First-principles data

Si on Hf's site next to Si on Hf's site in HfZrO4 (Pc) (polar orthorhombic phase, Hf and Zr in alternate (001) planes, charge -1, spin 1/2, about C1 symmetry, nucleus: Zr with 8 O at 2.15 to 2.62 Å, with the most spin) was studied in DD-PBE0 on HSE06 geometries (remark: hardly checked against measurements for such a metal; this charge is never the stable one; the orbital term is left out, and may be large; the isotropic part lacks core polarization), where its ⁹¹Zr anisotropic hyperfine coupling constant b (A∥ = a + 2b) equals -20.2 MHz.
Within r2SCAN on HSE06 geometries, Hf on Zr's site next to Si on Zr's site in monoclinic ZrO2 (P21/c) (charge -1, spin 1/2, about C1 symmetry, nucleus: Zr with 7 O at 2.03 to 2.31 Å, 2.93 Å from the atom with the most spin) (remark: the isotropic part lacks core polarization; in a test radical the isotropic part was over 25% off the all-electron value) is found to have a ⁹¹Zr anisotropic hyperfine coupling constant b (A∥ = a + 2b) of -0.67 MHz.
A complex of Zr substituting for La and N substituting for O in hexagonal La₂O₃ (charge +1, spin 1/2, on the O site with 6 La at a mean 2.73 Å, about C1 symmetry, nucleus: Zr with 5 O at 2.05 to 2.22 Å and 1 N at 2.34 Å, part of the defect, 2.34 Å from the atom with the most spin) was studied in PBEsol on HSE06 geometries (remark: this charge is never the stable one; the isotropic part lacks core polarization), where its ⁹¹Zr anisotropic hyperfine coupling constant b (A∥ = a + 2b) equals -0.70 MHz.
A complex of an O-site vacancy and F substituting for O in ZrSiO₄ (I4₁/amd, tetragonal) (charge 0, spin 1/2, about Cs symmetry, nucleus: Zr with 6 O at 2.11 to 2.27 Å and 1 F at 2.28 Å, 3.07 Å from the atom with the most spin) was studied in PBEsol on HSE06 geometries (remark: hardly checked against measurements for such a metal; this charge is never the stable one; the orbital term is left out, and may be large; the isotropic part lacks core polarization), where its ⁹¹Zr anisotropic hyperfine coupling constant b (A∥ = a + 2b) equals -11.8 MHz.
Within hybrid DFT (HSE06), a complex of an O interstitial and Zr substituting for Ga in β-Ga₂O₃ (C2/m, monoclinic) (charge 0, spin 1/2, on the Ga site with 6 O at a mean 2.00 Å, about C1 symmetry, nucleus: Zr with 7 O at 2.05 to 2.24 Å, part of the defect, 2.08 Å from the atom with the most spin) (remark: this charge is never the stable one; the isotropic part lacks core polarization) is found to have a ⁹¹Zr anisotropic hyperfine coupling constant b (A∥ = a + 2b) of -0.71 MHz.
Within hybrid DFT (HSE06), a complex of Zr substituting for Al and S substituting for N in AlN (charge +1, spin 1/2, about Cs symmetry, nucleus: Zr with 4 N at 2.04 to 2.42 Å and 1 S at 2.44 Å, part of the defect and with the most spin) (remark: hardly checked against measurements for such a metal; the orbital term is left out, and may be large; the isotropic part lacks core polarization) is found to have a ⁹¹Zr anisotropic hyperfine coupling constant b (A∥ = a + 2b) of 17.4 MHz.
Within PBEsol on HSE06 geometries, a complex of an Y-site vacancy and Zr substituting for Y in bixbyite Y₂O₃ (charge -1, spin 1/2, on the Y site with 6 O at a mean 2.28 Å and the Y site with 6 O at a mean 2.28 Å, about C1 symmetry, nucleus: Zr with 6 O at 1.98 to 2.28 Å, part of the defect, 5.71 Å from the atom with the most spin) (remark: this charge is never the stable one; the isotropic part lacks core polarization) is found to have a ⁹¹Zr anisotropic hyperfine coupling constant b (A∥ = a + 2b) of -0.03 MHz.